Within band alignment in G0W0 (on r²SCAN's bands), the (100) facet of aluminum arsenate (AlAsO4) in I-4 is found to have an IP (G0W0) of 12.67 eV and a depth of the G0W0 conduction band minimum below the vacuum level at the most stable surface of 4.18 eV.